Computed values

At the r2SCAN+rVV10 level, AlN(10-10), with one NH2 on each top Al and one H on each top N, after adsorbing 4.3 HCl per nm² (cell area 0.93 nm²) shows a mean Bader charge (added Cl held by hydrogen bonds alone) of -0.74 e. According to r2SCAN+rVV10, methylsilane adsorbed on Si(100)-(2×1), with one H on each dimer atom (1.18 nm² cell) has a d_min(Si_molecule–H_surface) of 2.93 Å. According to r²SCAN, B at the coincidence interface of Ir(111) with bcc Ta(110) (0.77 nm² of interface per solute atom, supercell with 6:5 surface cells, rotation angle 19.5°, in-plane strains in Ta of 0.8% and -1.3%) (remark: not checked against measurements; an idealized interface, with no sites tried inside the Ta; the conductor would break within itself first) has a free-surface segregation energy from an interstitial site in bulk Ir (negative if bound) (solute on the Ta fracture surface) of -1.13 eV. According to ωB97M-V//ωB97X-D3(BJ), the gas-phase dissociation InMe2(nPr)⁺ → InMe2⁺ + nPr (remark: not checked against measurements) has a dissociation energy at 0 K of 0.80 eV. At the HSE level, interstitial H atom in the vicinity of the a-HfO₂/a-InGaZnO₄ interface (5.2 Å from interface 1 in a-HfO₂, bonded to 1 O for q = +1 and to 2 Hf for q = -1) (remark: one site in one model; one charge is only metastable; not converged with the cell's size; this method missed its lab check; includes rebonding) shows a mass-weighted structural difference between the equilibrium geometries in charge states +1 and -1 of 11.8 amu^½ Å. According to ωB97M-V//ωB97X-D3(BJ), the Cl⁻ + MoSCl dissociation channel of isolated MoSCl₂⁻ (remark: not checked against measurements) has a dissociation energy at 0 K of 3.09 eV. According to transition-state theory on ωB97M-V//r2SCAN+rVV10, aniline adsorbed on amorphous Si3N4 with 4.3 F and 4.3 NH per nm² (1.16 nm² cell) (remark: not checked against measurements; one patch of a glass that a learned potential made; the slab has a lower form) has an Arrhenius activation energy for molecular desorption (250 °C) of 0.84 eV, a log10 of the rate constant for non-dissociative desorption in s⁻¹ at 150 °C of 8.3, a log10 of the rate constant for non-dissociative desorption in s⁻¹ at 250 °C of 10.2, a log10 of the rate constant for non-dissociative desorption in s⁻¹ at 350 °C of 11.5 and a log10 of the rate constant for non-dissociative desorption in s⁻¹ at 450 °C of 12.4. According to ωB97M-V//r2SCAN+rVV10, the reaction Al(C2H5)* + F* + Zn(C2H5)2(g) → Al(C2H5)2* + ZnF(C2H5)(g) at the added Al atom (originally bonded to 5 F) on α-AlF₃(011̄2) + 1 AlF₃ (cell area 1.92 nm²) (remark: not checked against measurements; a state may be metastable) has a ligand uptake energy (negative = exothermic) of 1.09 eV. At the transition-state theory on PBEsol with r2SCAN+rVV10's prefactor level, a single O adatom on the W(110) surface (remark: the same calculation in r2SCAN+rVV10 missed its lab check on barriers) shows a jump rate per path along the easiest diffusion direction at 25 °C of 2400 s⁻¹, a jump rate per path along the easiest diffusion direction at 100 °C of 200000 s⁻¹, a jump rate per path along the easiest diffusion direction at 250 °C of 2.9e+07 s⁻¹ and a jump rate per path along the easiest diffusion direction at 400 °C of 4.7e+08 s⁻¹. According to ωB97M-V//ωB97X-D3(BJ), gaseous LaF3 (name: lanthanum trifluoride) has an E(cation, optimized) − E(cation, neutral geometry) of -1.08 eV and a change in anion energy upon geometry optimization from the neutral structure of -0.06 eV. At the RPBE//rev-vdW-DF2 level, CH₃C(CH)NCHCH/NiSi(010) (Ni/Si-terminated, axis convention b < a < c) (remark: the same calculation in rev-vdW-DF2 missed its lab check) shows an E_form (ref. CH₄(g), NH₃(g), H₂(g)) of 6.20 eV. According to r²SCAN, a Zn atom (bonded to 4 O; 3.24 Å from the defect) at interstitial H (charge +1; as a hydroxyl; nearest metals Ga at 2.3 Å, Zn at 2.4 Å, Zn at 2.5 Å, Ga at 2.6 Å and Zn at 3.2 Å) in a-InGaZnO₄ (cooling rate 3 K/ps) (remark: such values missed their lab check; a learned potential made the glass) has a zinc-67 quadrupolar coupling C_Q of 15.0 MHz and an EFG asymmetry parameter η of 0.73. According to B2GP-PLYP-D3(BJ)//ωB97X-D3(BJ), the gas-phase dissociative ionization e⁻ + SiH(OSiH3) → SiH⁺ + SiH3O + 2 e⁻ (remark: not checked against measurements) has an Eth (thermochemical, 0 K) of 13.18 eV. According to r2SCAN on HSE06 geometries, N on O's site next to a vacancy of O in wurtzite ZnO (P63mc) (charge 0, spin 1/2, about Cs symmetry, nucleus: O with 4 Zn at 1.94 to 1.99 Å, 1.94 Å from the atom with the most spin, mean of 2 alike, the lower in isotropic coupling's size of 2 such) (remark: this charge is never the stable one) has a ¹⁷O quadrupole coupling constant of -0.89 MHz and a Voronoi atomic spin population ρ of 0.022 electrons. According to r2SCAN on rescaled PBEsol geometries, a free-standing 0.64 nm thick (10-10) film of Co (P63/mmc) (6 atomic layers, both faces Co-terminated and cut 0.71 Å above the next layer) has a density of states at the Fermi level of 0.843 states/(eV atom). According to rev-vdW-DF2, O₂/Pd(111), clean surface (adsorbed as the whole molecule, 0.95 per square nanometre) (remark: the same calculation in r2SCAN+rVV10 missed its lab check) has an adsorbate binding energy Eb (more negative = stronger binding) of -1.03 eV. At the HSE06 ΔSCF on r2SCAN+rVV10 geometries level, a Cl atom (bonded to Mo, and to Hf of the surface) of intact adsorbed MoO2Cl2 on clean monoclinic HfO₂(001) slab (surface coverage 0.95 nm⁻²) (remark: not checked against measurements; the surface is metastable, as it has a lower form; partly dissociated, with a bond stretched by over 18%; at best metastable, as a reacted form is lower; a bond of the surface opens) shows a Cl 2p3/2 core-level shift with respect to Mo-bound Cl in gaseous MoO₂Cl₂ of -2.73 eV. At the ωB97M(2) with measured sublimation enthalpies and rev-vdW-DF2's formation energy of the solid level, the reaction 2 Ru(chd)(CO)3(g) + 3 SiH3N(CH3)2(g) → Ru2Si3(s) + 2 C6H6(g) + 3 CH3NCH2(g) + 6 CO(g) + 8 H2(g) (chd: 1,3-cyclohexadiene) (remark: the same calculation in ωB97M-V missed its lab check) shows a ΔH_rxn(298 K) of 4.69 eV. At the r²SCAN level, an In atom (bonded to 5 O; 2.96 Å from the defect) at interstitial H (charge +1; as a hydroxyl; nearest metals Zn at 2.3 Å, Zn at 2.3 Å, In at 2.6 Å, In at 2.9 Å and In at 3.0 Å) in amorphous In-Ga-Zn-O (In:Ga:Zn = 3:1:2) (remark: such values missed their lab check, which had only other elements; a learned potential made the glass) shows a ¹¹⁵In quadrupole coupling C_Q (eQV_zz/h) of -405 MHz and an EFG asymmetry parameter η of 0.81. At the r2SCAN+rVV10 level, an adatom of O on free-standing monolayer ZrNCl (β) (remark: the same atoms are lower as another defect; one charge is never the lowest in HSE06 (negative U); such values missed their lab check) shows a (-/0) charge transition level above the VBM of 2.14 eV, a (-/0) charge transition level below the CBM of 0.05 eV and a vacuum-aligned ε(0/-1) of -4.81 eV. At the rev-vdW-DF2 level, the reaction CH3CH* → CH2CH* + H* on Rh(111) shows a stretched C-H bond length in the TS geometry (bond breaking) of 1.55 Å, a transition-state imaginary-mode wavenumber with immobile slab atoms, sign dropped of 840 cm⁻¹, a net atomic Bader charges summed over the adsorbate in the transition state of -0.13 e and a zero-point energy contribution to the forward activation barrier of -0.10 eV. According to optB88-vdW//rev-vdW-DF2, the conversion of H₂O* + Cl* into HCl* + OH* on the Si-terminated IrSi(011) slab (bulk cell with b < a < c) (remark: the same calculation in rev-vdW-DF2 missed its lab check; only an estimate, as no saddle converged; the top lies below the separated reactants or products) has a ΔE‡ from the separately adsorbed reactants of 0.40 eV. At the rev-vdW-DF2 level, PtI₂_ad → PtI_ad + I_ad on PtSi (011) (Si-terminated, axes b < a < c) shows a stretched Pt-I bond length in the TS geometry (bond breaking) of 3.44 Å, a transition-state imaginary-mode wavenumber with immobile slab atoms, sign dropped of 27 cm⁻¹, a net atomic Bader charges summed over the adsorbate in the transition state of -1.08 e and a zero-point energy contribution to the forward activation barrier of -0.01 eV. According to B2GP-PLYP-D3(BJ)//ωB97X-D3(BJ), Cl⁺ fragment ion production via e⁻ + S₂Cl₂ → SSCl + Cl⁺ + 2e⁻ in the gas phase (parent molecule: disulfur dichloride) (remark: not checked against measurements) has an Eth (thermochemical, 0 K) of 14.94 eV.